Calculated properties

amorphous InGaZnO₄ with a low mass density of 5.53 g cm⁻³, In atom (neighbours O at 2.07, 2.12, 2.18 and 2.34 Å; nearest metal Ga at 3.28 Å; 2.12 Å from the defect) with the most spin in its sphere at an O vacancy holding one H (charge 0; as H on metal; the missing O was bonded to 4 In; nearest metals In at 2.1 Å, In at 2.2 Å, In at 2.6 Å, In at 2.7 Å and Ga at 3.6 Å) by r²SCAN (remark: a learned potential made the glass; this form is never the stable one in HSE06) => site-projected s spin magnetisation (PAW sphere) 0.091 electrons, on-site p spin magnetisation within the PAW radius 0.084 electrons, spin-up minus spin-down d occupation in the atom's PAW sphere 0.008 electrons